DFT results

Task: estimate the r2SCAN result for TaCrFe₄ (space group P3̄m1).
Answer: dNN(Fe–Fe) 2.38 Å, dNN(Cr–Fe) 2.77 Å and dNN(Ta–Fe) 2.81 Å

Task: estimate the r2SCAN result for ScHfCoSi₂ (space group C2/m).
Answer: Fermi-level DOS projected onto Sc 3d orbitals (per eV per Sc atom) 0.41, Fermi-level DOS projected onto Hf 5d orbitals (per eV per Hf atom) 0.60, Fermi-level DOS projected onto Co 3d orbitals (per eV per Co atom) 0.59 and Fermi-level DOS projected onto Si 3p orbitals (per eV per Si atom) 0.15

Task: estimate the r2SCAN result for Y₄P₂SeS (space group P2/m) (remark: metallic, and in good metals electrons carry most of the heat).
Answer: bulk modulus divided by modulus of rigidity 1.50, longitudinal wave speed cL 5.90 km/s, transverse elastic wave velocity vt 3.50 km/s, mean sound speed 3.88 km/s, Debye temperature 407 K and κL,min 0.89 W m-1 K-1

Task: estimate the r2SCAN result for La₂Pd₃AuP₄ (space group P4̄m2).
Answer: Fermi-level DOS projected onto La 5d orbitals (per eV per La atom) 0.24, Fermi-level DOS projected onto La 4f orbitals (per eV per La atom) 0.088, Fermi-level DOS projected onto Pd 4d orbitals (per eV per Pd atom) 0.22, Fermi-level DOS projected onto Au 5d orbitals (per eV per Au atom) 0.10 and Fermi-level DOS projected onto P 3p orbitals (per eV per P atom) 0.27